DFT results

1. Ti2IrS6 (C2/m): r2SCAN+rVV10 V/N 19.0 Å^3/atom
2. AgCu5Cl12 (P-1): r2SCAN+U+rVV10 Cu–Cl nearest-neighbor distance 2.26 angstrom, Ag–Cl nearest-neighbor distance 2.45 angstrom
3. Tl3SeAt (R-3m): r2SCAN+rVV10 occupation n_6s per Tl atom 1.8, occupied Tl 6s band centre relative to the VBM -4.83 eV, occupation n_6p per Tl atom 1.1, occupation n_4p per Se atom 4.5, occupied Se 4p band centre relative to the VBM -2.01 eV, occupation n_6p per At atom 5.1
4. Ca2AgTeO6 (P1): DFT (r2SCAN) m_e* (2° from [100]) 4.7 m_0, m_e* at 13° from b 15 m_0
5. MgInSn2 (Cmcm): DFT (r2SCAN) unscreened Drude plasma energy 6.35 eV, lowest unscreened intraband plasma energy over electric-field directions 5.63 eV, lowest plasmon frequency 12.26 eV, negative of the ratio of the real to the imaginary part of the permittivity at 633 nm 0.74, fraction of incident sunlight absorbed by an opaque specimen 23 %, T_vis of a 10 nm film 11 %
6. Sc4Pd2Ag (R-3m): DFT (r2SCAN) incompressibility 89 GPa
7. BiZnCrO5 (P2_1/c): r2SCAN+U m*_h (5° off [10−1]) 3.0 m_0, effective mass of holes in the b direction 9.0 m_0, m*_h (20° off [101]) 9.8 m_0
8. TaV2W3Mo6 (Cmmm): DFT (r2SCAN) intensity reflection coefficient at 450 nm 59 %, intensity reflection coefficient at 550 nm 57 %, intensity reflection coefficient at 633 nm 60 %, intensity reflection coefficient at 650 nm 61 %
9. NaNiTc2O8 (C2/m): r2SCAN+U net magnetization 0.068 T, P(E_F) -100 %
10. Ho5NiSb2 (Pnma): r2SCAN+rVV10 occupation n_5d per Ho atom 2.2, centre of gravity of the occupied Ho 5d states with respect to the Fermi energy -2.05 eV, occupation n_3d per Ni atom 8.8, centre of gravity of the occupied Ni 3d states with respect to the Fermi energy -2.30 eV, occupation n_5s per Sb atom 1.5, centre of gravity of the occupied Sb 5s states with respect to the Fermi energy -10.02 eV
11. Mn2CuGa4 (I4/mmm): DFT (r2SCAN) local magnetic moment on Mn 3.21 Bohr magnetons, local magnetic moment on Cu -0.04 Bohr magnetons, local magnetic moment on Ga -0.09 Bohr magnetons
12. C18H12CuS12 (P-1): r2SCAN+rVV10 ρλ along the worst axis 478 ×10⁻¹⁶ Ω m²
13. Yb2FeAl3 (R-3m): DFT (r2SCAN) lightness (L*) 80, a* (CIELAB colour) -1, colour coordinate b* 2, CIELAB chroma C* 3
14. Ba3Sr3Sb4As2 (P-62m): r2SCAN+rVV10 elastic stiffness constant C11 59.6 GPa, elastic stiffness constant C12 28.3 GPa, elastic stiffness constant C13 21.1 GPa, elastic stiffness constant C33 62.5 GPa, elastic stiffness constant C44 23.1 GPa
15. AcC2 (I4/mmm): DFT (r2SCAN) N(E_F) with SOC 0.32 per eV per atom
16. HfTa3Ni2 (Fmm2): DFT (r2SCAN) ⟨q_Bader⟩(Hf) 1.26 e, ⟨q_Bader⟩(Ta) 0.45 e, ⟨q_Bader⟩(Ni) -1.30 e
17. La3Mg3IrPt2 (P-62m): DFT (r2SCAN) σ_abs/V for a small spherical nanoparticle in water at λ = 400–700 nm 21 μm²/μm³, σ_abs/V for a small spherical nanoparticle in water at λ = 700–1350 nm 5.7 μm²/μm³
18. CsCaMnCl6 (C2): r2SCAN+U+rVV10 m*_h (6° off [10−1]) 12 m_0, effective mass of holes in the b direction 24 m_0, m*_h (12° off [101]) 32 m_0
19. ZnTaNbO6 (P21212): DFT (r2SCAN) elastic stiffness constant C11 293 GPa, elastic stiffness constant C12 136 GPa, elastic stiffness constant C13 103 GPa, elastic stiffness constant C22 247 GPa, elastic stiffness constant C23 120 GPa, elastic stiffness constant C33 222 GPa
20. InSbS3 (C2/m): r2SCAN+rVV10 occupation n_5s per In atom 1.0, occupied In 5s band centre relative to the VBM -6.75 eV, occupation n_5p per In atom 1.5, occupation n_5s per Sb atom 1.9, occupied Sb 5s band centre relative to the VBM -8.17 eV, occupation n_5p per Sb atom 2.3
21. KGeICl2 (P2_1/m): hybrid DFT (HSE06) calculated minimum direct band gap 2.85 eV, calculated SOC-corrected band gap 2.72 eV, calculated min. direct gap (incl. SOC) 2.75 eV
22. KNaTiBr6 (P312): r2SCAN+rVV10 V/N 32.4 Å^3/atom
23. Ca2PdSi3 (P6/mmm): DFT (r2SCAN) imaginary dielectric function ε_2 (interband only) at 0.5 eV 28, imaginary dielectric function ε_2 (interband only) at 0.75 eV 12, imaginary dielectric function ε_2 (interband only) at 1 eV 14, imaginary dielectric function ε_2 (interband only) at 1.25 eV 11, imaginary dielectric function ε_2 (interband only) at 1.5 eV 11, imaginary dielectric function ε_2 (interband only) at 2 eV 10
24. Sc4Rh5In (P4/mmm): DFT (r2SCAN) In-site V_zz -4.49 ×10²¹ V/m², EFG asymmetry parameter η at the In site 0.00, absolute value of the nuclear quadrupole coupling constant of indium 83.9 MHz, highest ν_NQR(In) 14.0 MHz
25. Ag4Al3 (C2/m): DFT (r2SCAN) Ag 4d partial density of states at the Fermi level per eV per Ag atom 0.053, Al 3p partial density of states at the Fermi level per eV per Al atom 0.34
26. CaNpCl6 (R-3): r2SCAN+rVV10 shifted to the HSE06 gap long-wavelength limit of the optical refractive index n_∞ 1.78, ion-clamped dielectric constant 3.17, index of refraction at 589 nm 1.82, long-wavelength birefringence 0.003, birefringence (λ = 589 nm) 0.004, Abbe number (ν_d) 32
27. Mn(SCN)2 (C2/m): r2SCAN+rVV10 effective mass of holes in the b direction 3.5 m_0, hole mass 4° off the a-axis 4.7 m_0, hole eff. mass (4° from ab-plane normal) 40 m_0
28. AgZn2F5 (Cmcm): r2SCAN shifted to the HSE06 gap long-wavelength limit of the optical refractive index n_∞ 1.57, ion-clamped dielectric constant 2.46, index of refraction at 589 nm 1.58, long-wavelength birefringence 0.006, birefringence (λ = 589 nm) 0.006, Abbe number (ν_d) 57
29. Ba2CdUS6 (C2/m): r2SCAN+rVV10 shifted to the HSE06 gap calculated energy difference ΔE (absorption onset minus band gap) 0.50 eV, lowest photon energy with direct absorption coefficient α_dir ≥ 10 μm⁻¹ 2.55 eV, linear absorption coefficient (direct transitions, 589 nm) 0.068 per μm, photovoltaic efficiency limit of a 0.5 μm film from direct optical transitions 12.8 %
30. Ca2Y2Zn3 (R-3m): DFT (r2SCAN) Fermi-level density of states 0.46 per eV per atom
31. Y2AuGe3 (Fmmm): DFT (r2SCAN) occupation n_4d per Y atom 2.2, centre of gravity of the occupied Y 4d states with respect to the Fermi energy -2.71 eV, occupation n_5d per Au atom 9.5, centre of gravity of the occupied Au 5d states with respect to the Fermi energy -6.04 eV, occupation n_4s per Ge atom 1.3, centre of gravity of the occupied Ge 4s states with respect to the Fermi energy -9.87 eV
32. Ce2Zr2O7 (Fd-3m): hybrid DFT (HSE06) calculated bandgap 3.32 eV